First-principles data

the reaction Mo(CH2CHCH2)Cp(CO)* → MoCp(CO)* + CH2CHCH2* on Mo(110) was studied in harmonic transition-state theory on RPBE//rev-vdW-DF2, where its base-10 logarithm of the forward reaction rate constant in s⁻¹ at 200 °C equals 11.1, its base-10 logarithm of the forward reaction rate constant in s⁻¹ at 300 °C equals 11.5 and its base-10 logarithm of the forward reaction rate constant in s⁻¹ at 400 °C equals 11.8.